Computed values

Ti2CuSi4 (Cmcm) by r2SCAN -> magnetic moment 0.00 μB/atom
PtSSn (P2₁3) by HSE06 -> formation energy -0.68 eV/atom
CsGa₂ (P2₁/m) by r2SCAN+rVV10 -> volume 30.4 Å³/atom
Ba(BrO₃)₂·H₂O(20-1) (C2/c) by r2SCAN -> surface energy 0.25 J/m2
O₈V₂W (Cm) by r2SCAN+U -> calculated band gap 1.79 eV
HfReTa (Imma) by r2SCAN -> volume 18.4 Å³/atom
SrCaMgP2 (Cmc21) by r2SCAN -> bulk modulus 49 GPa
CuMg₄ (I4/m) by r2SCAN -> density 2.75 g/cm³, energy above competing phases 44 meV/atom, cohesive energy 2.16 eV/atom, states at Fermi level 0.30 per eV per atom